LaAsO4 (I41/a), O monovacancy
functional: r2SCAN, against HSE06's band edges
thermal ionisation energy of the V_O donor to the conduction band: 3.78 eV
depth of the defect's deepest level from the nearer band edge: 2.49 eV

tantalum tungsten oxide (Ta2W2O11) (R-3m), O monovacancy
functional: r2SCAN+rVV10, against HSE06's band edges
thermal ionisation energy of the V_O donor to the conduction band: 1.20 eV

GaO (Imm2), O vacancy
functional: r2SCAN, against HSE06's band edges
thermal ionisation energy of the V_O donor to the conduction band: 2.33 eV
depth of the defect's deepest level from the nearer band edge: 0.48 eV

rock-salt MgO, O monovacancy
functional: r2SCAN, against HSE06's band edges
thermal ionisation energy of the V_O donor to the conduction band: 2.63 eV
depth of the defect's deepest level from the nearer band edge: 2.63 eV

yttrium bismuth oxide (YBiO3) (R3c), O monovacancy
functional: r2SCAN, against HSE06's band edges
thermal ionisation energy of the V_O donor to the conduction band: 1.77 eV
depth of the defect's deepest level from the nearer band edge: 1.77 eV
acceptor charge transition level referenced to the VBM: 3.04 eV